Computed values

## Pb2SnI6 (R-3m)
LDA results
remark: doubtful: it includes the strain energy of another functional's geometry
ΔHf: -1.03 eV/atom

## MnPd5P (P4/mmm)
MACE-MPA-0 (machine-learned potential) results
ΔHf: -0.42 eV/atom

## Ge5SSe4 (I4/m)
LDA results
remark: doubtful: it includes the strain energy of another functional's geometry
ΔHf: -0.32 eV/atom

## TaCoCu2 (Pmmn)
r2SCAN results
ΔHf: 0.02 eV/atom

## MoCu2 (I4/mmm)
PBEsol results
ΔHf: 0.17 eV/atom

## PbHgZn2Te2Se2 (P1)
MACE-MPA-0 (machine-learned potential) results
ΔHf: -0.39 eV/atom

## Ca8Pt (Fm-3m)
TPSS results
remark: doubtful: it includes the strain energy of another functional's geometry
ΔHf: -0.23 eV/atom

## NaCuS (P63/mmc)
r2SCAN results
ΔHf: -0.81 eV/atom

## Cs2GeCl2At2 (I4/mmm)
PET-MAD-S 1.6 (machine-learned potential) results
ΔHf: -1.42 eV/atom

## KNaMnH6 (P4/nmm)
LDA results
ΔHf: -0.11 eV/atom

## rubidium monoxide (Rb2O) (I41/amd)
r2SCAN results
ΔHf: -0.89 eV/atom
observed: Rb2O (Fm-3m): formation enthalpy -82.92 kcal/mol

## TiCo5Al4 (P4/mmm)
r2SCAN results
remark: doubtful: it includes the strain energy of another functional's geometry
ΔHf: -0.53 eV/atom